Formula, Symmetry, System, Method, Remark, Result
Sn2Sb2Te3S2, #8, -1.5% (100) biaxial strain, PBEsol, -, "mean in-plane stress, positive in tension -1.641 GPa"
CrRuP, Pnma, "+2.4% biaxial strain in the (001) plane, other dimensions held", PBEsol, -, "largest spin moment on one atom 2.570 μB; energy relative to the unstrained cell 19.32 meV/atom; mean in-plane stress, positive in tension 9.775 GPa"
Tl2NiH4, #139, -, SCAN, -, density of states within about 0.2 eV of the Fermi level 0.224 states/eV per atom
KHgN3O6, #146, -, r2SCAN, doubtful, hole mass (harmonic mean over directions) 1.461 m_e
HgZn3Se2Te2, #160, -, r2SCAN, -, formation energy -0.5 eV per atom
RbKCdO2, #107, +3% (001) biaxial strain, PBEsol, -, calculated band gap 1.7 eV
AgSnGaF6, #143, -, r²SCAN+rVV10, doubtful, hole mass (harmonic mean over directions) 5.725 m_e
BaSrLuFeO6, #216, -, r2SCAN, -, electron effective mass 0.92 electron masses
LuV4Cu3O12, #204, -, PET-OMat-S (machine-learned potential), -, bulk modulus 208 GPa
Ga4TeS3, #12, P1 atomic arrangement with 44% mixed pairs, r²SCAN+D3(BJ), doubtful: it includes the strain energy of another functional's geometry, energy relative to the Cm order -12.21 meV/atom
RbFeF6, #166, ++− spin pattern, LDA+U, -, magnetic moment 0.1 μB per atom
Mg2ZnO3, I4/mmm, "+1% biaxial strain in the (100) plane, other dimensions held", PBEsol, doubtful, hole mass (harmonic mean over directions) 0.844 m_e